First-principles data

Ti3GeN2 (P63/mmc) by MACE-MPA-0 (machine-learned potential) → V/N 12 Å^3/atom
ordered Ti5Ta0.5Nb0.5 (C2/m) by HSE06 → V/N 17 Å^3/atom
Sc3Ir2Ag3 (P-62m) by r2SCAN+SOC → enthalpy of formation -0.6 eV/atom
CdYCu4 (F-43m) by HSE06 → enthalpy of formation -0.3 eV/atom
C16H4I4As4 (P-1), at 1.5 GPa by rVV10 → V/N 16 Å^3/atom
TaVSn2Se8 (P-1) by PBEsol+SOC → magnetic moment per atom 0.1 Bohr magnetons per atom
NbMn2Te6 (C2/m) by r2SCAN+rVV10 (remark: doubtful: it includes the strain energy of another functional's geometry) → enthalpy of formation -0.4 eV/atom
NaBaHfNbO6 (F-43m) by r²SCAN → V/N 13 Å^3/atom
Ge2N2O (Cmc21), -0.75% [100] uniaxial strain by HSE06 → computed Eg (direct) 4.671 eV, strain energy per atom 0.523 meV atom⁻¹, σ_uniaxial (tensile > 0) -1.339 GPa
Au7AgCuSn3 (Imm2), +2.4% [010] uniaxial strain by PBEsol → V/N 18 Å^3/atom
NbAl8 (I4/mmm) by LDA+SOC → V/N 16 Å^3/atom
Ti3CrTe6 (R-3) by PBEsol → bulk modulus K 54 GPa